Task: estimate the r2SCAN result for Ga1 Mn1 Rh1 (P6$_3$/mmc).
Answer: density 8.88 g/cc, formation energy with respect to competing phases 3 meV atom⁻¹, atomisation energy per atom 4.38 eV per atom and density of states at the Fermi level 0.39 per eV per atom